Calculated properties

tetragonal Ga2AgLiSe4 (I-4, #82)
functional: r2SCAN + spin-orbit coupling
valence split off energy: 0.26 eV
valence spin splitting: 11 meV
valence spin splitting coefficient α: 0.24 eV Å
conduction spin splitting: 0.00 meV

LiCaCoH6 (F-43m)
functional: r2SCAN + spin-orbit coupling
valence split off energy: 0.10 eV
valence spin splitting: 0.00 meV
conduction spin splitting: 0.00 meV

tetragonal Li8N2Te (I4_1md, #109)
functional: r2SCAN + spin-orbit coupling
valence split off energy: 0.16 eV
valence spin splitting: 4 meV
valence spin splitting coefficient α: 0.12 eV Å
conduction spin splitting: 0.00 meV

tetragonal GaAuI4 (I-4, #82)
functional: r2SCAN + spin-orbit coupling
valence split off energy: 0.53 eV
valence spin splitting: 0.00 meV
valence spin splitting coefficient α: 0.13 eV Å
conduction spin splitting: 0.00 meV
conduction spin splitting coefficient α: 0.11 eV Å

orthorhombic In2Ca3As4 (Pnnm, #58)
functional: r2SCAN + spin-orbit coupling
valence split off energy: 0.27 eV
valence spin splitting: 0.00 meV
valence spin splitting coefficient α: 0.00 eV Å
conduction spin splitting: 0.00 meV
conduction spin splitting coefficient α: 0.00 eV Å

cubic MoCaSr2O6 (Fm-3m, #225)
functional: r2SCAN + spin-orbit coupling
valence split off energy: 0.018 eV
valence spin splitting: 0.00 meV
valence spin splitting coefficient α: 0.00 eV Å
conduction spin splitting: 0.00 meV
conduction spin splitting coefficient α: 0.00 eV Å

cubic LaSr2SbO6 (Fm-3m, #225)
functional: r2SCAN + spin-orbit coupling
valence split off energy: 0.018 eV
valence spin splitting: 0.00 meV
valence spin splitting coefficient α: 0.00 eV Å
conduction spin splitting: 0.00 meV
conduction spin splitting coefficient α: 0.00 eV Å

trigonal Mg2SrAs2 (P-3m1, #164)
functional: r2SCAN + spin-orbit coupling
valence split off energy: 0.28 eV
valence spin splitting: 0.00 meV
valence spin splitting coefficient α: 0.00 eV Å
conduction spin splitting: 0.00 meV
conduction spin splitting coefficient α: 0.00 eV Å

aluminate sodalite Al6Ca4O12Te
functional: r2SCAN + spin-orbit coupling
valence split off energy: 0.59 eV
valence spin splitting: 0.00 meV
conduction spin splitting: 0.00 meV

monoclinic CdMgSe2 (Cm, #8)
functional: r2SCAN + spin-orbit coupling
valence split off energy: 0.36 eV
valence spin splitting: 0.00 meV
valence spin splitting coefficient α: 0.15 eV Å
conduction spin splitting: 0.00 meV

cubic Pa3BiTl4O12 (Im-3m, #229)
functional: r2SCAN + spin-orbit coupling
valence split off energy: 0.032 eV
valence spin splitting: 0.00 meV
valence spin splitting coefficient α: 0.00 eV Å
conduction spin splitting: 0.00 meV
conduction spin splitting coefficient α: 0.00 eV Å

rhombohedral YLuBa3S6 (R-3c, #167)
functional: r2SCAN + spin-orbit coupling
valence split off energy: 0.15 eV
valence spin splitting: 0.00 meV
valence spin splitting coefficient α: 0.00 eV Å
conduction spin splitting: 0.00 meV
conduction spin splitting coefficient α: 0.00 eV Å